Simulation summary

Crystal  Space group  Theory  Average gold spin moment with its induced spin polarisation included [μ_B]
Fr2AuCl4  P4/mmm, #123  r²SCAN+rVV10  1